We ran r2SCAN on orthorhombic SrLaAlO4 (LSAO) (#63) and found that its EST (hole) is 0.43 eV and its depth of the hole polaron level is 1.57 eV. When cubic BRh3Th (#221) is calculated with r2SCAN+rVV10, the B0 is 212 GPa, the modulus of elasticity in shear is 70 GPa and the Young's modulus of elasticity is 188 GPa. When monoclinic Au5CdPt (#8) is calculated with r2SCAN, the volumetric mass density is 17.60 g/cm³, the energy relative to the most stable decomposition products is 36 meV atom⁻¹, the E_coh per atom is 3.50 eV/atom and the N(EF) is 0.31 per eV per atom. We ran PBE on RbPa2As3 (P-3m1) and found that its magnetic moment is 0.00 μB per atom. We ran r2SCAN on interstitial O in Ca2GdTaO6 (P21/c) and found that its binding energy Eb of one inserted O atom is -0.63 eV, its V(host + one O atom) − V(host) is 9.1 Å^3 and its change in the cell's net magnetic moment due to a single oxygen interstitial is 0.00 μB. We ran PBE on the (100) surface of CeO (Fm-3m) and found that its surface energy σ is 1.05 J m⁻². When tetragonal GaIrSn (#129) is calculated with r2SCAN, the calculated VBM–CBM gap is 0.00 eV. When orthorhombic HLa2PtRh (#38) is calculated with r2SCAN+rVV10, the volumetric mass density is 9.71 g/cm³, the energy relative to the most stable decomposition products is 27 meV atom⁻¹, the E_coh per atom is 5.46 eV/atom and the N(EF) is 0.46 per eV per atom. We ran PBE on hexagonal IrSb (#194) and found that its volumetric mass density is 13.03 g/cm³, its energy relative to the most stable decomposition products is 103 meV atom⁻¹, its E_coh per atom is 5.18 eV/atom and its N(EF) is 0.52 per eV per atom. We ran our DFT code (r2SCAN) on GaAs, doped with 10^18.45 cm⁻³ Hg, grown at 600 °C with anion share 0.45 and 10^−1 bar of hydrogen, annealed at 550 °C and found that its log10 of the hole concentration in cm⁻³ is 18.22 and its supersaturation Δμ is 0.375 eV. We ran r2SCAN on HfO2: the (−111) surface of monoclinic HfO2 with 3 F and 3 H added, structure 117a1a and found that its energy change from the start is -0.54 eV. When cubic Ca3NPt (#221) is calculated with r2SCAN+rVV10, the volume per atom is 20.9 Å³ per atom. When monoclinic MoOsRhV (#10) is calculated with r2SCAN (remark: the magnetic order is undecided), the magnetic moment is 0.00 μB per atom. We ran RPBE on Rh(111) at −2% strain, 230 °C, 10000 Pa and found that its minimum site-exchange energy with the second layer is 0.00 eV, its activation energy for O + H is 1.17 eV and its activation barrier for OH + H is 0.78 eV. We ran r2SCAN+rVV10 on the (111) surface of LaRhH (Cmcm) and found that its surface energy σ is 0.81 J m⁻². We ran r2SCAN on rhombohedral FLuS (#166) and found that its ΔEf is -3.23 eV/atom. When Si: silicon with 2 Cu and 1 H added, in charge state −1, structure 63d22e is calculated with our DFT code (PBEsol), the energy change from the start is 0.13 eV. When orthorhombic AgF16Li3O8Re4 (#25) is calculated with r2SCAN+rVV10, the ΔEf is -2.31 eV/atom. When KLaGeSe4 (P21) is calculated with r2SCAN+rVV10, the volumetric mass density is 4.57 g/cm³, the energy relative to the most stable decomposition products is -25 meV atom⁻¹ and the E_coh per atom is 4.24 eV/atom. When ZrAsS (Immm) is calculated with r2SCAN, the volume per atom is 19.4 Å³ per atom. When CsBi2F7 (Pmmn) is calculated with r2SCAN, the volume per atom is 19.2 Å³ per atom. We ran r2SCAN on orthorhombic B4SmV (110) (#55) and found that its surface energy σ is 2.51 J m⁻². We ran r2SCAN on tetragonal Ruddlesden-Popper Hf2O7Sr3 and found that its ΔEf is -3.54 eV/atom. When CuInSe2, doped with 10^18 cm⁻³ Zn, grown at 600 °C with anion share 0.4 and copper share 0.8 is calculated with our DFT code (r2SCAN) (remark: in holes, at the solubility limit), the log₁₀ of the upper limit on doping in cm⁻³ is 20.69. When cubic LiNiSn2 (#225) is calculated with r2SCAN+rVV10, the volumetric mass density is 7.35 g/cm³, the E_coh per atom is 3.48 eV/atom and the N(EF) is 0.43 per eV per atom. When monoclinic ZrNF (zirconium nitride fluoride) (#14) (gap: HSE06) is calculated with the Bethe-Salpeter equation (on r2SCAN's bands), the BSE binding energy of the lowest singlet exciton is 0.430 eV, the energy separation from S1 to the first bright excitonic state is 0.000 meV, the total oscillator strength of the lowest bright exciton is 0.28 per nm³, the first bright exciton's oscillator strength in its most strongly absorbed polarisation is 0.8 per nm³ and the E(S1) − E(T1) is 83.3 meV. When monoclinic Be2O3Zn (#9) is calculated with G₀W₀@r2SCAN, the lowest direct Eg^QP (G0W0 from r2SCAN) is 6.57 eV. When orthorhombic LiSbO3 (lithium metaantimonate) (#52) is calculated with r2SCAN, the magnetic moment is 0.00 μB per atom. When a surface made up of Cl–Si(O)(O)–Si–OH dimers is calculated with PBE, the strain plus steric repulsion energy is 0.90 eV per dimer and the ionisation potential is 5.08 eV. We ran VASP (PBEsol with hybrid band edges) on SnSe containing 10^17.5 K atoms/cm³, grown at 700 °C and anion richness 1 (0 = anion-poor, 1 = anion-rich) and found that its log10 of the hole concentration in cm⁻³ is 19.75, its common logarithm of the compensating charge per cubic centimetre is 15.94 and its supersaturation Δμ is -0.514 eV. When the (001) surface of CsYNi4As4 (P4/mmm) (no spin) is calculated with r2SCAN, the surface energy σ is 0.41 J m⁻². We ran our DFT code (PBEsol) on GaAs: GaAs with 2 N and 1 O added, and 1 As removed, in charge state +1, structure 00de9a and found that its energy change from the start is -0.75 eV.